compound  space group  system  functional  result
Au2CuIn  No. 139  -  DFT (PBEsol)  enthalpy of formation -0.10 eV per atom
W4Te7S  No. 6  biaxially strained by -1.5% in the (001) plane  rVV10  volume 25.7 Å³ per atom
Na2TlPTe4  No. 121  -  MS2  enthalpy of formation -0.35 eV per atom
MgHgGe2P4  I-4  -2.4% uniaxial strain along [001]  WC  hole effective mass (harmonic mean over directions) 0.240 m_0